Calculations on tetragonal-phase (P4mm) KNbO₃(001) with SrO-terminated SrMoO₃(001) top and bottom contacts shorted together (17 cation planes thick, ending in NbO2, cubic perovskite SrMoO3 strained to fit the film, started as one domain, polarity named as it started, at the interface that the polarization points away from) with r2SCAN+rVV10 (remark: not checked against measurements; the film split into two opposed domains, so its polarization and field are only means) yield an areal number density of film Nb to electrode O contacts of 6.3 per nm², a d_min(Nb_film–O_electrode) of 2.08 Å, an interatomic distance averaged over Nb(film)···O(electrode) contacts of 2.08 Å, an areal number density of film O to electrode Sr contacts of 25.4 per nm², a d_min(O_film–Sr_electrode) of 2.71 Å and an interatomic distance averaged over O(film)···Sr(electrode) contacts of 2.71 Å.